HSE run on K₂SrCr₂O₈ (potassium strontium chromium oxide) in #166, neutral V_Sr, periodic cell with 52 atoms (remark: doubtful: the cell's symmetry or starting geometry may have kept it from a lower structure) finished: calculated widest gap in the density of states around E_F = 3.608 eV, calculated gap between the highest occupied and lowest unoccupied levels = 0.057 eV
HSE run on Zn₃Hg₃SeTe₅ in #6, Cd_Hg (site 2 of 3), 1 out of 6 finished: calculated widest gap in the density of states around E_F = 0.827 eV, calculated gap between the highest occupied and lowest unoccupied levels = 0.827 eV